tetragonal BaSrZn (P4/mmm); r²SCAN+SOC; energy of formation: -0.13 eV/atom
tetragonal HfLaNi (P4/nmm); DFT (r2SCAN); volume: 22.8 Å³/atom